[PBE] TiTaNbC3 (P3m1), neutral Nb-on-Ti antisite, 24-atom cell: D(E) averaged from about 0.4 eV below to about 0.4 eV above EF = 0.343 states/eV per atom
[PBEsol] C15 CaPt2, neutral B at an interstitial site, 24-atom supercell: D(E) averaged from about 0.4 eV below to about 0.4 eV above EF = 0.552 states/eV per atom
[r²SCAN+D3(BJ)] tetragonal Cd1 Mg2 Se4 Sn1 (P4/mmm): D(E) averaged from about 0.4 eV below to about 0.4 eV above EF = 0.077 states/eV per atom
[PBE] cubic Al1 Co1 (P213), neutral Al on the Co site, 32-atom supercell (remark: doubtful: the average over energy may be far from the value at the Fermi level itself, and can even change the other way): D(E) averaged from about 0.4 eV below to about 0.4 eV above EF = 0.814 states/eV per atom
[r²SCAN] A15 Nb3Sn (Pm-3n): D(E) averaged from about 0.4 eV below to about 0.4 eV above EF = 1.105 states/eV per atom, highest Γ-point phonon frequency of the simulation cell = 202.7 cm⁻¹
[PBE] orthorhombic Mo1 Re1 S2 Te2 (Imm2): D(E) averaged from about 0.4 eV below to about 0.4 eV above EF = 0.410 states/eV per atom
[LDA] orthorhombic Bi1 O4 Re1 (Cmcm) (remark: doubtful): D(E) averaged from about 0.4 eV below to about 0.4 eV above EF = 0.237 states/eV per atom
[LDA] orthorhombic Mo1 Si4 W1 (Cmmm): D(E) averaged from about 0.4 eV below to about 0.4 eV above EF = 0.122 states/eV per atom